First-principles data

When the (11-20) surface of RuRhCoAl [P3m1] (6.8 Å film) is calculated with HISS (remark: doubtful), the work function Φ is 4.26 eV.
When a neutral K vacancy (site 2 of 3) in K5F4Cl [R-3m] (40-atom cell) is calculated with r2SCAN, the avg. 1NN radial relaxation around the defect (+ outward, − inward) is 0.142 Å and the largest atomic shift in the host crystal is 0.227 Å.
When the Fe-Rh-Ga compound FeRh5Ga4 [No. 123] is calculated with PBEsol+DMFT, the largest screened d-shell local moment in the paramagnetic phase is 2.987 μB and the maximum equal-time d-shell moment is 3.112 μB.
We ran N12 on the (101) facet of zirconium copper arsenide Zr4CuAs [No. 124] (4.1-Å-thick slab) and found that its density of electronic states g(E) within roughly 0.2 eV on either side of the Fermi level is 1.149 states/eV per atom.
When a sheet of SbAsO3 [P21/c] (2 layers) is calculated with HISS, the calculated electronic band gap is 5.38 eV.
When the (010) facet of PSc3Te [No. 11] (5.8-Å-thick slab) is calculated with PBEsol, the work function Φ is 3.31 eV.
We ran HSEsol on the (001) facet of BeGeTe4Tl2 [No. 121] (13.1-Å-thick slab) and found that its calculated electronic band gap is 0.76 eV.
When the neutral Nb self-interstitial (Nb_i) in hafnium niobium carbide HfNb5C4 [No. 2] (pure-element reservoirs, 30-atom supercell) is calculated with r²SCAN+SOC (remark: doubtful: it includes the strain energy of another functional's geometry), the formation enthalpy is 5.21 eV.